Computed values

Compound	Symmetry	System	Method	Remark	Result
HgCdS2	I-42d	(110) surface, 8.3 Å thick film	HISS	-	calculated Eg^dir 2.428 eV
ZrCu2Rb2S4	C2/m	(010) surface, 5.7 Å thick film	r2SCAN	-	E_surf 0.6 J/m^2
WTa2S6	C2/m	-	rev-vdW-DF2	-	enthalpy of formation -1.0 eV per atom
HfAsP	P4/nmm	(100) surface, 3.6 Å thick film	PBEsol	-	E_surf 1.1 J/m^2
AuMoV2	P4/mmm	(110) surface, 11.0 Å thick film	vdW-DF3-opt1	doubtful: it includes the strain energy of another functional's geometry	E_surf 2.3 J/m^2
AlIn3P3As	Cm	-	r2SCAN	-	calculated largest energy gap near the Fermi level 1.338 eV; calculated electronic gap between occupied and empty levels 1.338 eV
MoHf5N6	P-62m	(10-10) surface, 13.8 Å thick film	HSE06	-	near-Fermi-level density of states (DOS, window half-width ≈ 0.2 eV) 0.285 states/eV per atom
Zr5Hf2C7	R-3m	neutral zirconium vacancy (V_Zr) (site 3 of 3), 42-atom supercell, elemental reference states	PBEsol	-	formation enthalpy 9.7 eV
GaPd7As2	I4/mmm	lead substitutional on gallium (Pb_Ga), 1 in every 5 substituted	r2SCAN-L	-	near-Fermi-level density of states (DOS, window half-width ≈ 0.4 eV) 0.394 states/eV per atom
Bi2Mg3	R-3c	(0001) surface, 8.6 Å thick film	HSE06	doubtful: it includes the strain energy of another functional's geometry	E_surf 0.4 J/m^2
ZnCu4Ca2Ge3	P-4m2	neutral copper vacancy (V_Cu) (site 2 of 3), 30-site supercell	HSE06	-	near-Fermi-level density of states (DOS, window half-width ≈ 0.4 eV) 0.338 states/eV per atom
Si2CSn	P2/m	-	PBEsol	-	calculated bandgap energy 0.0 eV